Simulation summary

Formula & Case & Theory & Remark & Quadrupole coupling C_Q of ¹¹⁵In [MHz] \\
\hline
amorphous InGaZnO4 of low density (5.53 g/cm³) & In atom (bonded to 6 O; 3.79 Å from the defect) at an O vacancy (charge 0; the missing O was bonded to 1 In, 1 Ga and 1 Zn; nearest metals Zn at 2.2 Å, In at 2.2 Å, Ga at 2.6 Å, Zn at 3.2 Å and Zn at 3.3 Å) & HSE06 on r2SCAN geometries & such values missed their lab check, which had only other elements; a learned potential made the glass; it may ionize in a larger cell; the sign means little, as η is near 1 & 240 \\